Computed values

When hexagonal Sc3Mo2Si3 (space group P63/mcm, No. 193) is calculated with r2SCAN meta-GGA, the C11 is 292 GPa, the C12 is 104 GPa, the C13 is 48.1 GPa, the C33 is 340 GPa and the C44 is 77.3 GPa.

We ran r2SCAN meta-GGA on Hf2Ti3Bi2 (space group C2/m) and found that its atomic volume is 21.4 A^3/atom.

When trigonal Pr2O2S (space group P-3m1, No. 164) is calculated with r2SCAN meta-GGA, the principal EFG component V_zz at the O site is -1.25 ×10²¹ V/m², the η of the EFG at O is 0.00, the O NQCC (absolute value) is 0.772 MHz, the highest ν_NQR(O) is 0.232 MHz, the principal EFG component V_zz at the S site is 1.00 ×10²¹ V/m² and the η of the EFG at S is 0.00.

When Zr3NiPtAuAl3 (space group P-6) is calculated with r2SCAN meta-GGA, the free-carrier plasma frequency is 2.65 eV, the √⟨v_F²⟩ is 3.29 ×10⁵ m/s, the λ × ρ_0 is 24.7 ×10⁻¹⁶ Ω m², the plasma frequency along the direction where it is lowest is 1.68 eV, the maximum plasma frequency is 3.93 eV and the ρλ product along the best axis is 11.4 ×10⁻¹⁶ Ω m².

When RbNa2MnI6 (space group P1) is calculated with r2SCAN+U+rVV10, the per-atom electron population of the occupied Rb(4p) states is 6.0, the rubidium 4p band centre (filled states only, Fermi level at zero) is -10.11 eV, the per-atom electron population of the occupied Mn(3d) states is 5.3, the manganese 3d band centre (filled states only, Fermi level at zero) is -4.15 eV, the per-atom electron population of the occupied I(5p) states is 5.5 and the iodine 5p band centre (filled states only, Fermi level at zero) is -1.45 eV.

We ran r2SCAN meta-GGA on tetragonal SrAu6Ge4 (space group I-42m, No. 121) and found that its DOS at the Fermi level (SOC included) is 0.24 per eV per atom.

When orthorhombic ScCoRu (space group Imma, No. 74) is calculated with r2SCAN meta-GGA, the d ln μ/d ln V of the magnetic moment μ is 1.58 and the bulk modulus B is 156 GPa.

When tetragonal Li2TiSiO5 (space group P4/nmm, No. 129) is calculated with r2SCAN meta-GGA, the principal EFG component V_zz at the Li site is 0.23 ×10²¹ V/m², the η of the EFG at Li is 0.19, the Li NQCC (absolute value) is 0.219 MHz, the highest ν_NQR(Li) is 0.110 MHz, the principal EFG component V_zz at the Ti site is 1.75 ×10²¹ V/m² and the η of the EFG at Ti is 0.00.

When triclinic CaHf7O15 (space group P-1, No. 2) is calculated with HSE06 hybrid DFT, the theoretical band gap is 5.71 eV.

We ran r2SCAN+rVV10 on C12H14N4O3 (space group P-1) and found that its compression modulus is 12 GPa.

When Ti2SbSe2 (space group R-3m) is calculated with HSE06 hybrid DFT, the theoretical band gap is 0.00 eV.

When rhombohedral Li2Ni3SbO8 (space group R-3, No. 148) is calculated with r2SCAN+U shifted to the HSE06 gap, the refractive index n (λ → ∞) is 2.25, the high-frequency dielectric constant is 5.07, the n at 589 nm is 2.46, the Δn (long-wavelength limit) is 0.015, the Δn at 589 nm is 0.004 and the photon energy hν at the 1 per micron onset of direct absorption is 2.59 eV.

We ran r2SCAN meta-GGA on Mg4Ga2Al (space group P-1) and found that its average Mg Bader charge is 1.39 e, its average Ga Bader charge is -1.98 e and its average Al Bader charge is -1.60 e.

We ran r2SCAN+U on monoclinic CoB2O4 (space group C2/c, No. 15) and found that its rigidity modulus is 104 GPa, its elastic modulus (E) is 265 GPa, its Poisson's ratio is 0.27, its D_calc is 4.35 g/cc, its bulk modulus B is 190 GPa and its elastic anisotropy index Aᵁ is 0.68.

When tetragonal ThFeAsN (space group P4/nmm, No. 129) is calculated with r2SCAN meta-GGA, the N NQCC (absolute value) is 0.422 MHz and the highest ν_NQR(N) is 0.353 MHz.

When triclinic C18H12O14Y2 (space group P-1, No. 2) is calculated with r2SCAN+SOC, the r2SCAN band gap with spin-orbit coupling is 3.26 eV.